First-principles data

With HSE06, we obtain for H interstitial near the Ge(001) interface with GeO2 (interface 1, 4.2 Å deep in Ge, 2 bonded Ge neighbours when charged +1, 1 when charged -1) (remark: one site in one model; a metastable level; this method missed its lab check; includes rebonding) an ε_vert(+1→0) − EV(Ge) of 0.52 eV, a lattice relaxation energy following the vertical +1 → 0 transition of 0.14 eV, an ε_vert(0→+1) − EV(Ge) of 0.23 eV, a lattice relaxation energy following the vertical 0 → +1 transition of 0.15 eV and a mass-weighted displacement ΔQ between charge states +1 and 0 of 9.6 amu^½ Å.